Computed values

- β-Si3N4(0001) with 6.0 NH2 and 6.0 NH per nm², band of the bend of NH bonded to Hf and Si (mixed with the motion of the slab's own bonds; one mode per cell) at the reacting site before the step N-Hf(NH2)(NMe2)2* + NH3 → N-Hf(NH2)2(NMe2)* + HNMe2 (earlier: Hf(NMe2)4 binds at N-H and loses NMe2 as HNMe2, then NH3 replaces the grafted group's NMe2 with NH2, releasing HNMe2), 1.5 nm² cell: r2SCAN+rVV10 (remark: such values missed their lab check in r2SCAN+rVV10) ν̃_harm 967 cm-1
- amorphous In-Ga-Zn oxide (In:Ga:Zn = 2:3:1), In atom (bonded to 6 O; to 5 O without the defect; 3.71 Å from the defect) at interstitial H (charge -1; as a hydroxyl; nearest metals Ga at 2.1 Å, Ga at 2.3 Å, In at 2.4 Å, Zn at 2.7 Å and Zn at 3.2 Å): r²SCAN (remark: such values missed their lab check, which had only other elements; a learned potential made the glass; the structure isn't a minimum in HSE06; metals trap two of the electrons, and in HSE06 such forms are almost never as stable as charge +1; the sign means little, as η is near 1) ¹¹⁵In quadrupolar coupling constant C_Q -233 MHz, EFG tensor asymmetry 0.90
- ruthenium aluminide (RuAl) (#221), stretched along [210], otherwise unconstrained: r²SCAN minimum phonon frequency over q-points commensurate with a small supercell at a tensile strain of 15% (excluding acoustic modes at Γ, imaginary given as negative) 1.13 THz
- reaction IrCp(CO)2* → Ir(cyclo[CCHCHCHCH])(CO)2* + H* on Ir(111) precovered with 5.6 CO per nm², 1.61 nm² surface supercell: harmonic transition-state theory on optB88-vdW//rev-vdW-DF2 (remark: the same calculation in rev-vdW-DF2 missed its lab check on clean surfaces' barriers; an adsorbate's ring lies on the surface, and has nearly left its metal; may be too fast, as any rise to the separated fragments isn't counted) log10 of the forward rate constant in s⁻¹ at 200 °C 6.8, log10 of the forward rate constant in s⁻¹ at 300 °C 8.0, log10 of the forward rate constant in s⁻¹ at 400 °C 8.9
- hydroxylated α-Al₂O₃(11̄02) slab bearing 4.1 terminal and 4.1 bridged OH per square nanometer of surface, band of the O-H stretch of OH bonded to Al (4 modes per cell) at the reacting site before the step O-H* + HfCl4 → O-HfCl3* + HCl, 1.2 nm² supercell: GGA-PBEsol (remark: not checked against measurements; rough, from few k-points) infrared intensity per cell, sum of the two in-plane polarizations 28 km/mol
- niobium disilicide (NbSi₂) (#180), P on Si's site near Si on Nb's site: PBEsol + defect scattering theory (remark: not checked against measurements; less reliable, as a host atom has left its site; another form has nearly the same energy) Tr(Δρ0)/(3c) (c → 0) 63.5 μΩ cm per at.%
- clean W(110) surface, N atom (bonded to 2 C and Si) of intact adsorbed SiH3(NiPr2), 0.88 nm⁻² coverage: r2SCAN ΔSCF on r2SCAN+rVV10 geometries (remark: its lab check passed, but had no case like this; partly dissociated, with a bond stretched by over 18%; at best metastable, as a reacted form is lower) binding energy of the N 1s photoemission line (zero at the Fermi level, calibrated using one measured line) 397.99 eV
- amorphous 1:3:2 indium-gallium-zinc oxide, Ga atom (bonded to 5 O; 3.73 Å from the defect) at an O vacancy (charge 0; the missing O was bonded to 1 In and 2 Ga; nearest metals Ga at 1.6 Å, Ga at 1.8 Å, In at 2.5 Å, Ga at 3.0 Å and Zn at 3.2 Å): r²SCAN (remark: such values missed their lab check; a learned potential made the glass) ⁷¹Ga quadrupolar coupling constant C_Q 6.1 MHz, EFG tensor asymmetry 0.11
- elementary step *CH₃C(O)CHC(CH₂)O → *CH₃CCHC(CH₂)O + *O on the Ni/Si-terminated (010) facet of NiSi in the cell setting with b < a < c: harmonic transition-state theory on r2SCAN+rVV10//rev-vdW-DF2 (remark: the same calculation in rev-vdW-DF2 missed its lab check on barriers) log10 of the forward rate constant in s⁻¹ at 200 °C -2.2, log10 of the forward rate constant in s⁻¹ at 300 °C 0.5, log10 of the forward rate constant in s⁻¹ at 400 °C 2.3, log₁₀(k_−1/s⁻¹), reverse step, per site with θ = 1 for each reacting adsorbate, T = 300 °C -7.1
- rhombohedral lanthanum aluminate, Mg dopant on an Al site neighboring a N dopant on an O site (Mg_Al–N_O), charge +4, C1 symmetry, local vibrational mode: the highest of 4 found about its light atoms, mainly a stretch of O-N: r²SCAN (remark: its lab check passed, but had no case like this) harmonic wavenumber shift Δν for ¹⁵N-for-¹⁴N substitution at the defect's nitrogen atom -23.1 cm-1, harmonic isotopic shift on replacing ¹⁶O with ¹⁸O at a site 1.29 Å from the defect's N -20.8 cm-1
- CCHCH₂CHCCHCH₂CO* + O* -> CCHCH₂CHCCHCHCO* + OH* on Pt (111): r2SCAN+rVV10//rev-vdW-DF2 (remark: the same calculation in rev-vdW-DF2 missed its lab check) ΔE‡ from the separately adsorbed reactants 1.43 eV
- amorphous 2:1:3 indium-gallium-zinc oxide, 12 non-hydroxyl O atoms (those within 4 Å of the defect) at interstitial H (charge +1; as a hydroxyl; nearest metals Ga at 2.4 Å, In at 2.5 Å, Zn at 2.6 Å, Zn at 2.7 Å and In at 3.2 Å): r²SCAN (remark: not checked against measurements; a learned potential made the glass; includes a lasting rearrangement of the glass; without the cell's charged background, about 0.2 eV higher per unit of positive charge) average O 1s XPS binding-energy shift (initial-state approximation, referenced to the same atoms without the defect) 0.10 eV